Calculations on a two-dimensional structure of Mo₂S₂SeTe (both in-plane lattice constants changed by +1.6%) with r²SCAN yield a share of 589 nm light that the free film absorbs of 7.874 % and a share of 193 nm light that the free film absorbs of 10.91 %.